compound  symmetry  system  method  result  measured
LiMgAg2  Fm-3m  -  r²SCAN  ρ(300 K) for 8 nm × 8 nm wire from r2SCAN 15.3 micro-ohm cm  -
Li4(BH4)Cl3  Cmc21  -  r²SCAN  maximum electromechanical coupling coefficient k_t² 5.2 %; piezoelectric coefficient e33 along the direction of its maximum 0.32 C m⁻²; maximum e31,f 0.37 C m⁻²; (e31,f²/ε)_max 2.4 GPa; hydrostatic piezoelectric strain constant 1.3 pC/N; minimum principal strain per unit electric field along the polar axis -8.5 pC/N  -
tetragonal Cl4K2O2Os  I4/mmm, #139  -  rev-vdW-DF2  calculated density 3.56 g cm⁻³; E_compound − E_competing phases 1 meV/atom  density = 3.42 g/cm³
BaCa7Br8F8  Pmm2  -  vdW-DF3-opt2  volume 20 Å³/atom  -
tetragonal B2CPd2Y  I4/mmm, #139  -  isotropic Eliashberg theory in PBEsol  superconducting transition temperature from isotropic Eliashberg theory 20.8 K  superconducting temperature = 23 K (approximate)
orthorhombic F5KLuNa  C222_1, #20  gap: HSE06, wavelength: 589, thickness: 500  r2SCAN+rVV10 with independent particles and HSE06's gap  electronic contribution to the relative permittivity at the independent-particle level 2.05  -
Ag2ZnI4  Pmn21  -  r²SCAN  enthalpy of formation -0.5 eV per atom  -
PtCdIn  F-43m  compare: mixture  BEEF-vdW  energy of formation ΔEf at the BEEF-vdW level -0.352 eV per atom; BEEF-vdW ensemble standard deviation of the formation energy 0.091 eV per atom; spread of ΔE = E − E(competing-phase mixture) 29 meV/atom; share of ensemble functionals that energetically favor it over the mixture of competing phases 30 %  -
hexagonal CuSbTe2  P6_3mc, #186  -  a calculation of effective masses (r2SCAN on HSE06's structure, without spin-orbit coupling)  mean hole effective mass mh* 0.648 mₑ; electron effective mass for density of states calculations 0.517 mₑ; smallest principal value of the conduction-band effective mass tensor 0.12 mₑ; electron effective mass in the heaviest direction 0.27 mₑ; splitting between the lowest and next conduction bands at the conduction band minimum 0.75 eV; hole density-of-states effective mass 3.546 mₑ  -
tetragonal Te5Y  P4/nmm, #129  -  r2SCAN+rVV10, from the optical spectrum  plasma frequency of the conduction electrons 6.97 eV  -
triclinic MgCrO4·5H2O  P-1, #2  -  r2SCAN+rVV10  net magnetization 0.0 Bohr magnetons per atom  -
MgPd2Hg  P4/mmm  -  r²SCAN  enthalpy of formation -0.5 eV per atom  -
BaZnO2  P3121  -  r²SCAN  incompressibility 93 GPa  -
hexagonal BNa3O3  P-62m, #189  -  r²SCAN  enthalpy of formation -2.1 eV per atom  -
cubic BiPdPo  P2_13, #198  -  r2SCAN+rVV10  net magnetization 0.0 Bohr magnetons per atom  -
monoclinic CF4NTi4  P2/m, #10  -  PBEsol  enthalpy of formation -2.4 eV per atom  -